| Compound | Functional | Remark | Harmonic free energy of adsorption at 10 Pa and 200 °C [eV] | Harmonic free energy of adsorption at 10 Pa and 300 °C [eV] | Harmonic free energy of adsorption at 10 Pa and 400 °C [eV] |
|---|---|---|---|---|---|
| Al(N(CH$_{3}$)$_{2}$)2Cl* on Al-terminated Ni$_{2}$Al$_{3}$(10$\bar{1}$1) | rev-vdW-DF2 | this method missed its lab check on binding energies | -1.78 | -1.46 | -1.14 |